HSE03+SOC predicts that tetragonal Hf₂CrIn (space group P4/mmm, No. 123) (uniaxially strained by +1.6% along [100]) has a calculated bandgap energy of 0.00 eV.
r²SCAN0 gives monoclinic Cu₂ZnGeSeS₂Te (space group Cm, No. 8) a calculated bandgap energy of 1.90 eV.